DFT results

crystal & space group & method & average DOS within approximately ±0.4 eV of the Fermi level [states/eV per atom] \\
\hline
Al1 In1 La1 & P31m & HSE06 & 0.479 \\